DFT results

Within RPBE-D3//r2SCAN+rVV10, trisilylamine adsorbed on Ge(100)-(2×1), with one OH and one H on each dimer, and every OH on the same side of the row (not dissociated, surface concentration 0.78E14 cm-2) (remark: not checked against measurements; at best metastable, as a reacted form is lower in r2SCAN+rVV10) is found to have an adsorption energy (negative if bound) of -0.51 eV. Within ωB97X-D3(BJ), the gas-phase ligand exchange MoO2Br2 + Ga(CH3)3 → MoO2(CH3)Br + Ga(CH3)2Br is found to have a reaction entropy at 298 K and 1 bar of 9.7 J/(mol K) and a zero-point contribution to the reaction enthalpy of 1.3 kJ/mol. Within transition-state theory on RPBE with PBEsol's prefactor, the isolated Ag adatom on Pt(111) at an A step (square microfacet) (remark: the same calculation in r2SCAN+rVV10 missed its lab check on barriers) is found to have a rate per path of descending the step by a hop (25 °C) of 5.2e+09 s⁻¹, a rate per path of descending the step by a hop (100 °C) of 1.6e+10 s⁻¹ and a rate per path of descending the step by a hop (250 °C) of 5.9e+10 s⁻¹. Within r2SCAN ΔSCF, an O atom (neighbours Zn at 1.97 Å (which has 3 O), Zn at 1.98 Å (4 O), Zn at 1.98 Å (3 O), Zn at 1.98 Å (4 O); 2.65 Å from the defect) at an O vacancy (charge 0; the missing O was bonded to 4 Zn; nearest metals Zn at 1.5 Å, Zn at 1.8 Å, Zn at 1.9 Å, Zn at 2.5 Å and Zn at 3.3 Å) in a-GaZnO (Ga:Zn = 1:5) (remark: not checked against measurements; a learned potential made the glass) is found to have a core-level O 1s binding-energy shift (relative to its element's mean in the defect-free film) of -0.15 eV. Within r2SCAN+rVV10, the reaction Ge-Se + HCl → Ge-Cl + H-Se of one molecule with one Ge-Se bond in amorphous phase of GeSe (one typical site, d(Ge–Se) = 2.4 Å, ∠Ge–Se–Ge = 98°, attacked Ge coordination 4 Se, leaving Se coordination 2 Ge, molecule not yet present) (remark: a learned potential made the glass) is found to have a Bader charge of the attacked Ge of 0.94 e and a Bader charge of the leaving Se of -0.54 e. Within HSE06 ΔSCF on r2SCAN geometries, Si on As's site next to Te on As's site in zinc-blende GaAs (F-43m) (charge 0, atom: Ga with 1 Si at 2.36 Å, 2 As at 2.44 Å and 1 Te at 2.71 Å, 2.4 Å from the defect) (remark: such values missed their lab check, which had only other elements; one k-point can split like atoms by about 0.3 eV) is found to have a core-level Ga 2p binding-energy shift (relative to the perfect crystal) of -0.14 eV. Within HSE06 at r2SCAN's lattice, the B–B complex (B_Si–B_C) in 3C-SiC (F-43m) (3C polytype, charge 0, C3v symmetry, local vibrational mode: the only one, mostly of atoms other than the defect's B and B, 2-fold degenerate, in a phonon gap) (remark: its lab check passed, but had no case like this) is found to have a harmonic wavenumber of 675 cm-1. Within HSE06 ΔSCF on r2SCAN+rVV10 geometries, an Al atom (bonded to 2 C and Cl, and to O of the surface) of intact adsorbed AlMe2Cl on α-quartz SiO2(10-10) with 7.6 vicinal silanols per nm² (coverage 0.76 per nm²) (remark: not checked against measurements) is found to have a core-level Al 2p3/2 binding-energy shift (relative to Al bonded to 2 C and Cl in gaseous AlMe2Cl) of -1.43 eV. the reaction Ti(N(CH3)2)2(Cp)* → Ti(N(CH3)2)2* + (Cp)* on Si/Ti-terminated C54-TiSi2(131) (axes a < b < c) was studied in rev-vdW-DF2, where its Ti-C distance in the transition state (breaking bond) equals 2.97 Å, its magnitude of the transition state's imaginary frequency (rigid slab) equals 37 cm-1, its net Bader charge on the adsorbate in the transition state equals -1.11 e and its zero-point correction to the forward barrier equals -0.17 eV. O-vacancy defect in a-In-Ga-Zn-O of metal composition In:Ga:Zn = 2:1:2 (atomic) was studied in HSE06 + transition-state theory with r2SCAN prefactors (remark: a learned potential made the glass; not checked against measurements), where its standard deviation over samples of the activation energy of the defect's diffusivity (charge +2, 100 to 400 °C) equals 0.10 eV. Within PBE0-D3(BJ)/SMD//B3LYP-D4, cleavage of Si(SiH3)F2-H at the Si-H bond by F⁻ in the presence of NH4⁺ in aqueous solution, as a model of silicon (microsolvated by 3 additional H2O, c(preassociated etchant) = 1 mol/L, associative path) (remark: this method missed its lab check) is found to have a Gibbs energy of the reactant complex relative to the separated reactants (25 °C) of 31.7 kJ/mol, a Gibbs energy of the first transition state relative to the separated reactants (Si-F forms and Si-O forms, 25 °C) of 62.6 kJ/mol, a Gibbs energy of the intermediate relative to the separated reactants (adduct, 25 °C) of 22.6 kJ/mol, a Gibbs energy of the second transition state relative to the separated reactants (Si-H breaks and 3 H transfers, 25 °C) of 66.0 kJ/mol and a Gibbs energy of the product complex relative to the separated reactants (25 °C) of -94.7 kJ/mol. Within transition-state theory with Eckart tunneling on ωB97M-V//ωB97X-D3(BJ), the W(CH2)(CH3)5 + NH3 abstraction channel of the gas-phase W(CH3)6 + NH2 reaction (remark: not checked against measurements) is found to have a log10 of the reaction probability per collision (100 °C, high-pressure limit) of -6.1, a log10 of the reaction probability per collision (200 °C, high-pressure limit) of -5.8, a log10 of the reaction probability per collision (300 °C, high-pressure limit) of -5.5 and a log10 of the reaction probability per collision (400 °C, high-pressure limit) of -5.3. A C atom (bonded to 2 H, C and Al, and to Hf of the surface) of intact adsorbed AlEt3 on clean monoclinic HfO2(001) slab (at a coverage of 0.95/nm²) was studied in r2SCAN ΔSCF on r2SCAN+rVV10 geometries (remark: not checked against measurements; the surface is metastable, as it has a lower form; at best metastable, as a reacted form is lower), where its core-level C 1s binding-energy shift (relative to C bonded to 2 H, C and Al in gaseous AlEt3) equals -0.02 eV, its initial-state part of the C 1s shift (relative to C bonded to 2 H, C and Al in gaseous AlEt3) equals 1.41 eV and its final-state (screening) part of the C 1s shift (relative to C bonded to 2 H, C and Al in gaseous AlEt3) equals -1.43 eV. A Zn atom (bonded to 4 O; 3.49 Å from the defect) at an O vacancy holding one H (charge +1; as H on metal; the missing O was bonded to 2 Ga and 2 Zn; nearest metals Ga at 1.8 Å, Ga at 1.9 Å, Zn at 2.5 Å, Zn at 2.7 Å and Zn at 3.3 Å) in amorphous In-Ga-Zn oxide (In:Ga:Zn = 1:1:4) was studied in HSE06 on r2SCAN geometries (remark: such values missed their lab check; a learned potential made the glass; includes a lasting rearrangement of the glass), where its quadrupole coupling C_Q of ⁶⁷Zn equals 14.3 MHz. Within r2SCAN+rVV10, the reaction Al-O + HCl → Al-Cl + H-O of one molecule with one Al-O bond in amorphous phase of HfAl2O5 (a single typical 1.85 Å bond between the attacked Al (bound to 4 O) and the leaving O (bound to 3 Al, angles to the bond 119° and 121°)) (remark: this method missed its lab check on reaction energies; a learned potential made the glass; other bonds change too; the search is unsure in glasses with a metal; the molecule falls apart with no barrier; includes a lasting rearrangement of the glass) is found to have a free energy of reaction (each gas at 1 bar, 25 °C) of 2.33 eV, a free energy of reaction (each gas at 1 bar, 400 °C) of 2.94 eV and a free energy of reaction (each gas at 1 bar, 900 °C) of 3.72 eV. Within r2SCAN, an ordered alloy with S substituting for 1 of 8 N atoms in TiN (Fm-3m) (neutral Ti8N7S cell of symmetry Fm-3m, in tension along [100], other stresses relaxed) is found to have a volume change (at 1% tensile strain) of 0.7 %, a volume change (at 2.5% tensile strain) of 1.7 %, a volume change (at 5% tensile strain) of 3.4 %, a volume change (at 7.5% tensile strain) of 5.2 %, a volume change (at 10% tensile strain) of 6.8 % and a volume change (at 12.5% tensile strain) of 8.4 %.